Computed values

Formula & Symmetry & System & Method & Maximum dynamically screened moment of a d shell in the paramagnetic state [Bohr magnetons] & Largest equal-time local magnetic moment of any d shell [Bohr magnetons] & Ratio of the quasiparticle effective mass to the band mass \\
\hline
MoPt$_2$Se$_3$Te$_3$ & P3m1 & - & PBEsol+DMFT & 1.002 & 2.124 & 1.767 \\
CaCoNiGe$_2$ & I$\bar{4}$m2 & (001)-plane biaxial strain: -3% & PBEsol+DMFT & 0.274 & 1.409 & 1.354 \\
Ru$_2$PtAl$_3$ & P4/mmm & at 20 GPa & PBEsol+DMFT & 0.058 & 1.321 & 1.083 \\
TiRuSb$_2$O$_8$ & Amm2 & - & PBEsol+DMFT & 0.373 & 1.710 & 1.210 \\
Fe$_3$Sn & P6$_3$/mmc & - & PBEsol+DMFT & 1.647 & 2.248 & 4.316 \\
NiCo$_4$Ga$_3$ & P4/mmm & - & PBEsol+DMFT & 0.511 & 1.476 & 1.973 \\
SnTiVN$_4$ & Cmc2$_1$ & - & PBEsol+DMFT & 0.261 & 1.627 & 1.256 \\
ε-Co$_3$N & - & (10$\bar{1}$0)-plane biaxial strain: -1.6% & PBEsol+DMFT & 0.490 & 1.546 & 1.993 \\